Q: What does r2SCAN+D3(BJ) give for a nanosheet of BiRhBr6 [C2, #5] (layer number N = 1)?
A: The energy of formation is -0.81 eV/atom.

Q: What does GGA-PBEsol give for Ag2CdSiS2Se2 [Fmm2, #42] (remark: without LO-TO splitting)?
A: The top optical phonon is 459 cm-1.

Q: What does r2SCAN+D3(BJ)-ATM give for a substitutional Ag impurity at the Zn site (site 6 of 6) in CdZn3S2Te2 [Cm, #8] (substitution level 1/12)?
A: The substitution energy is 1.08 eV.

Task: estimate the r2SCAN+D4 result for a neutral S antisite on the Te site (site 4 of 4) in a sheet of Ga6Te4SeS (60-atom host supercell, chemical potentials taken from the elemental phases) (remark: doubtful: it includes the strain energy of another functional's geometry).
Answer: defect formation energy -0.71 eV

Task: estimate the GGA-PBEsol result for a slab model of the (110) surface of WMoPt4 (≈8 Å thick, Mo → V substitution at the outermost Mo sites).
Answer: calculated band gap 0.00 eV

Task: estimate the WC result for Rb2CdSn [Cmcm, #63].
Answer: calculated band gap 0.17 eV

Q: What does rVV10 give for a substitutional Lu impurity at the Y site in Ba2YB2O6Cl [P2_1/m, #11] (substitution level 1/4)?
A: The calculated widest gap near the Fermi level is 3.950 eV and the calculated gap between filled and empty levels is 3.950 eV.

Task: estimate the HSE06 result for CaMgY2Au4 [R-3m, #166].
Answer: density of states within about 0.4 eV of the Fermi level 0.443 states/eV per atom

Task: estimate the GGA-PBEsol result for a substitutional Mo impurity at the Ta site in TaCo2Al [Fm-3m, #225] (substitution level 1/8).
Answer: density of states within about 0.4 eV of the Fermi level 0.587 states/eV per atom, spin polarisation near the Fermi level -9.39 %, net spin moment of the cell 16.37 μB and largest spin moment on one atom 1.058 μB

Task: estimate the r²SCAN result for W4RuIr3 [Fmm2, #42].
Answer: density of states within about 0.4 eV of the Fermi level 0.719 states/eV per atom and energy of mixing from WIr and WRu in the Pmma structure -6.290 meV/atom

Q: What does rVV10 give for a neutral F vacancy (site 1 of 6) in CaSb2F12 [C2, #5] (45-atom host supercell, chemical potentials taken from the elemental phases)?
A: The defect formation energy is 4.32 eV.

Q: What does PET-OMAD-S (machine-learned potential) give for Sc2Ti6As3P [Amm2, #38]?
A: The shear modulus (Hill average) is 66.59 GPa, the Young's modulus (Hill average) is 168.9 GPa, the highest zone-centre vibration of the computed cell is 347.8 cm⁻¹, the energy of mixing from ScTi3As2 and ScTi3P2 in the I4mm structure is 6.408 meV/atom, the Poisson's ratio (Hill average) is 0.268 and the longitudinal speed of sound in a polycrystal is 6.212 km/s.

Q: What does r²SCAN give for a (100) film of YPd2Ga (about 7 Å thick, with In for the outermost Ga)?
A: The density of states within about 0.2 eV of the Fermi level is 0.577 states/eV per atom.

Q: What does PET-OMat-S (machine-learned potential) give for Ir3Fe4 [I4/mmm, #139]?
A: The volume is 13.0 Å³/atom.

Task: estimate the r²SCAN result for the (001) facet of Ag3TeS3 [P2_1/m, #11] (slab thickness = 8.1 Å).
Answer: surface energy 0.33 J/m2

Q: What does HSE06 give for a neutral Cu vacancy (site 1 of 5) in LaCu10In [Pmmm, #47] (calculated in a cell of 24 atoms)?
A: The density of states within about 0.4 eV of the Fermi level is 0.324 states/eV per atom.